{"compound": "ScVAs2Br2", "space_group": "Pm", "system": "+1.5% uniaxial strain along [010]", "method": "LDA", "remark": "doubtful", "hole effective mass m_h* harmonically averaged over directions [m_e]": 1.892}
{"compound": "trigonal Al1 O3 Sc1", "space_group": "P3m1, No. 156", "system": "pressure: 4.5 GPa", "method": "r2SCAN", "hole effective mass m_h* harmonically averaged over directions [m_e]": 1.706}
{"compound": "tetragonal Mg5 O7 Zn2", "space_group": "I4/mmm, No. 139", "method": "PBE", "hole effective mass m_h* harmonically averaged over directions [m_e]": 0.869, "G_H [GPa]": 100.2, "Young's modulus (Voigt–Reuss–Hill average) [GPa]": 247.8, "single-crystal elastic constant C11 [GPa]": 304.3, "single-crystal elastic constant C12 [GPa]": 56.83}
{"compound": "orthorhombic Cu1 Ga1 S1 Te1", "space_group": "I212121, No. 24", "system": "-2.4% equibiaxial strain in (010), other strain components zero", "method": "PBE", "hole effective mass m_h* harmonically averaged over directions [m_e]": 0.152, "mean in-plane normal stress in the tension-positive convention [GPa]": -3.364}
{"compound": "trigonal Mg1 Mn1 Se2", "space_group": "P-3m1, No. 164", "method": "SCAN", "remark": "not the ground state", "hole effective mass m_h* harmonically averaged over directions [m_e]": 0.403, "max. atomic spin moment m_s [Bohr magnetons]": 4.447}
{"compound": "AgH4SbO4", "space_group": "P2/m", "method": "LAK", "hole effective mass m_h* harmonically averaged over directions [m_e]": 1.610}
{"compound": "monoclinic B1 N6 Sc2 Y3", "space_group": "Cm, No. 8", "method": "PBEsol", "remark": "doubtful", "hole effective mass m_h* harmonically averaged over directions [m_e]": 0.575}
{"compound": "hexagonal Cs2 Se1", "space_group": "P63/mmc, No. 194", "system": "pressure: 0.5 GPa", "method": "PBE", "remark": "doubtful", "hole effective mass m_h* harmonically averaged over directions [m_e]": 0.925}